compound	symmetry	case	method	remark	substitutional energy [eV]
Pb1 Sn3 Te4	Cmmm, orthorhombic	Sb$_{Te}$ (next to 2 Pb and 4 Sn), 1 out of 16	SOGGA	-	0.74
Co2 Ga1 Ir1	F$\bar{4}$3m, cubic	Zn$_{Co}$ (next to 4 Co and 4 Ir), 1 out of 16	r2SCAN meta-GGA	doubtful: it includes the strain energy of another functional's geometry	-0.64
S5 Se3 Sn2 Zr2	P3m1, trigonal	As$_{S}$ (site 4 of 5), 1 out of 20	DFT-LDA	doubtful: it includes the strain energy of another functional's geometry	2.69
L12 Pt$_3$In	-	Au$_{Pt}$, 1 out of 24	r2SCAN meta-GGA	-	0.32
copper metasilicate	Pmma, orthorhombic	Mg$_{Si}$, 1 out of 8	SCAN+rVV10	not the ground state; doubtful: it includes the strain energy of another functional's geometry	3.69
IGZO	R3m, rhombohedral	Hf$_{Zn}$, 1 out of 4	r2SCAN+SOC	-	-1.88
Y3O	R-3c	Cl substituting for O, 1 in 8	HSE06 hybrid DFT	doubtful: it includes the strain energy of another functional's geometry	2.98
C1 S1 Sc2	P6$_3$/mmc, hexagonal	As$_{S}$, 1 out of 8	SevenNet-0 (machine-learned potential)	-	1.95
1T-TiS2	P-3m1	Sb substituting for Ti, 1 in 9	optB88-vdW	doubtful: it includes the strain energy of another functional's geometry	4.59
La2 N2 Pt1	I4/mmm, tetragonal	As$_{N}$, 1 out of 10	r2SCAN meta-GGA	-	1.61
K2CuNbS4	Fddd	Pb substituting for Cu, 1 in 4	DFT (PBEsol)	-	1.98
Ba3 Sr1	P$\bar{6}$m2, hexagonal	Lu$_{Ba}$ (next to 12 Ba), 1 out of 27	GAM	doubtful: it includes the strain energy of another functional's geometry	1.16